With HISS, we obtain for the (110) Ag2 Pd1 Sc3 surface [No. 123] (9.4 Å film) a calculated E_gap of 0.00 eV. Calculations on the (100) Ag2 Cu1 Mg1 surface [No. 139] (6.0 Å film) with HSE06 yield a calculated E_gap of 0.00 eV. With HSE06, we obtain for Ge1 Sb1 Sc1 Te4 [No. 8] a calculated E_gap of 0.77 eV. With HSE06, we obtain for a (100) slab of Ca1 Cu4 Mg2 (about 13 Å thick (on the ordered crystal's own axes), with Co for the outermost Cu) a calculated E_gap of 0.00 eV. With LDA, we obtain for ordered Mg0.25Zn0.75Se0.25Te0.75 [No. 25] a calculated E_gap of 1.18 eV. Calculations on Ti3InAl2 [P4/mmm] with rev-vdW-DF2 yield a calculated E_gap of 0.00 eV. Calculations on the (11-20) surface of Nb2CN [P3m1] (7.7 Å film) with r2SCAN+SOC yield a calculated E_gap of 0.00 eV. With PBEsol, we obtain for the (010) C2 U1 W1 surface [No. 62] (8.0 Å film) a calculated E_gap of 0.00 eV. Calculations on Ir1 Lu1 Sn1 [No. 189] with r2SCAN yield a calculated E_gap of 0.00 eV. With HSE03, we obtain for the (100) P1 Sc5 Se4 surface [No. 87] (17.0 Å film) a calculated E_gap of 0.00 eV. Calculations on Br2 Lu1 S2 Sc1 [No. 25] with HSE06+D3(BJ) yield a calculated E_gap of 3.22 eV. Calculations on C1 Ta2 [No. 162] with LDA yield a calculated E_gap of 0.00 eV. When C1 Ta2 (hexagonal) is measured, the band gap is 0 eV (metallic, no gap). Calculations on the (11-20) surface of Ag6Cu [R-3] (11.2 Å film) with PBEsol yield a calculated E_gap of 0.00 eV. With HSE06, we obtain for Ca1 Cu2 Ga2 Sc1 [No. 164] a calculated E_gap of 0.00 eV. Calculations on the (100) Co1 Ni2 Si5 V1 surface [No. 44] (3.8 Å film) with PBEsol yield a calculated E_gap of 0.00 eV. With HISS, we obtain for BaScAs [P4/nmm] a calculated E_gap of 0.00 eV. Calculations on the (11-20) ordered Cd0.25Hg0.5Zn0.25S surface [No. 156] (4.0 Å film) with HSEsol yield a calculated E_gap of 2.76 eV. With HSE06, we obtain for the (010) Al2 Ge2 Sr3 surface [No. 71] (4.8 Å film) a calculated E_gap of 0.00 eV. With HSE12, we obtain for V2MoNi [P4/mmm] a calculated E_gap of 0.00 eV. Calculations on the (001) Ba1 In1 Pd1 surface [No. 198] (10.7 Å film) with HSE06 yield a calculated E_gap of 0.00 eV. With HSE06+D3, we obtain for KC2N5H4O6 [P1] a calculated E_gap of 4.00 eV. Calculations on the (10-10) Ba1 In4 Ir1 Rh2 surface [No. 166] (6.5 Å film) with HSE06 yield a calculated E_gap of 0.00 eV. With HSEsol, we obtain for ordered WSnTe1.5S2.5 [No. 1] a calculated E_gap of 0.00 eV. Calculations on Co2 Ge4 Hf3 [No. 12] with r2SCAN yield a calculated E_gap of 0.00 eV.